Simulation summary

According to DFT-PBEsol, the neutral point defect V_Ta (site 4 of 5) in Zr3Ta5C8 in Cm, no. 8 (pure-element reservoirs, 48-atom supercell) has a defect formation energy of 6.26 eV.
According to DFT-r2SCAN, the neutral point defect V_Sn (site 2 of 3) in Sn3Ge7Si2 in Cm, no. 8 (pure-element reservoirs, 36-atom supercell) has a defect formation energy of 2.64 eV.
According to DFT-r2SCAN, the neutral point defect Hg_Te (next to 3 Cd and 1 Hg) in Cd5HgS4Te2 in P1, no. 1 (pure-element reservoirs, 24-atom supercell) has a defect formation energy of 1.86 eV.
According to DFT-r2SCAN, the neutral point defect V_Ni (site 3 of 5) in WNi14Ga in P4/mmm, no. 123 (pure-element reservoirs, 32-atom supercell) has a defect formation energy of 1.82 eV.